Calculated properties

CuTaCl6 in R-3 by DFT (r2SCAN) -> crystallographic density Dx 4.17 g cm⁻³, ΔE vs. competing phases 36 meV per atom
Ga3AuMg2 in #63 by DFT (r2SCAN) -> crystallographic density Dx 6.99 g cm⁻³, cohesive energy 2.75 eV atom⁻¹, N(EF) 0.298 per eV per atom